Computed values

Q: What does r2SCAN meta-GGA give for the point defect Cl_S (site 3 of 3) in copper zinc tin sulfide (space group Pmn2_1, orthorhombic) (substituted fraction x = 1/16)?
A: The calculated largest energy gap near the Fermi level is 0.691 eV and the calculated occupied-unoccupied gap is 0.131 eV.

Q: What does HSE06 hybrid DFT give for Hg2MgSeTe2 (space group Cm, monoclinic)?
A: The volume per atom is 32.6 Å^3/atom.

Task: estimate the HSE06 hybrid DFT result for the point defect Zn_Zr in lanthanum zirconium oxide pyrochlore (substituted fraction x = 1/8).
Answer: calculated largest energy gap near the Fermi level 4.177 eV, calculated occupied-unoccupied gap 0.385 eV, net spin magnetization integrated over the cell 2 Bohr magnetons and largest on-site spin moment 0.288 Bohr magnetons

Q: What does r2SCAN meta-GGA give for AsCaCu (space group I4_1md, tetragonal)?
A: The volume per atom is 20.1 Å^3/atom.